Compound; Symmetry; Case; Functional; Remark; Result
Ga4Se3S; P3m1; +2% biaxial strain in the (0001) plane; PBE+D3(BJ); -; "directionally averaged hole effective mass (harmonic mean) 0.196 m_e; E_strained − E_unstrained 6.174 meV/atom; avg. in-plane stress (+ = tension) 2.136 GPa"
ScTaO4; P-4m2; at 7.5 GPa; PBEsol; -; directionally averaged hole effective mass (harmonic mean) 1.112 m_e
Cd5HgS3Se3; Cm, #8; +1% biaxial strain in the (001) plane; PBE; -; "directionally averaged hole effective mass (harmonic mean) 0.154 m_e; E_strained − E_unstrained 1.084 meV/atom; avg. in-plane stress (+ = tension) 0.600 GPa"
InB3N3As; Pmm2, #25; -; PBE+D3(BJ); doubtful; directionally averaged hole effective mass (harmonic mean) 0.503 m_e
In2GaAlO6; Cm, #8; -; PBE; doubtful; directionally averaged hole effective mass (harmonic mean) 3.663 m_e
smithsonite (zinc carbonate); -; at 10 GPa; PBEsol; -; directionally averaged hole effective mass (harmonic mean) 1.605 m_e
cubic rubidium calcium bromide; -; -; r2SCAN; -; directionally averaged hole effective mass (harmonic mean) 1.408 m_e
ZrSiO4; P4/nbm; +4.5% shear strain between [100] and [001]; PBEsol; doubtful; directionally averaged hole effective mass (harmonic mean) 1.929 m_e
In5BP6; Cm, #8; -; PBEsol; -; "directionally averaged hole effective mass (harmonic mean) 0.181 m_e; arithmetic mean of the Voigt and Reuss shear moduli 38.48 GPa; aggregate Young's modulus Y (VRH) 98.60 GPa"
B2 cesium auride; -; at 2 GPa; PBE; -; directionally averaged hole effective mass (harmonic mean) 0.145 m_e
MnZrO3; R3c, #161; -2% biaxial strain in the (0001) plane; PBE; doubtful; directionally averaged hole effective mass (harmonic mean) 6.360 m_e
nickel phosphorus trisulfide; C2/m, #12; +1% biaxial strain in the (001) plane; LDA; doubtful: the gap is so narrow that the bands may be inverted; directionally averaged hole effective mass (harmonic mean) 0.715 m_e